When Rb2NaRhI2Br4 (C2/m, No. 12) is calculated with r2SCAN (remark: doubtful: the cell and its end members may not have kept one structure), the energy relative to the composition-weighted average of Rb2NaRhBr6 and Rb2NaRhI6 in their P-3m1 forms is -2.930 meV per atom. We ran SOGGA on RbHg4P2Bi (R-3m, No. 166) and found that its heat of formation is -0.02 eV atom⁻¹. We ran AM05 on Rb2CdF2Cl2 (I4/mmm, No. 139) and found that its frequency of the lowest Γ-point optical mode (negative values denote imaginary frequencies) is 55.28 cm⁻¹. When Cd5HgTe6 (P31m) is calculated with r2SCAN, the hole effective mass (harmonic mean over directions) is 0.203 m0, the maximum phonon frequency at Γ (simulation cell) is 149.7 cm⁻¹ and the energy relative to the composition-weighted average of CdTe and HgTe in their P63mc forms is 2.223 meV per atom.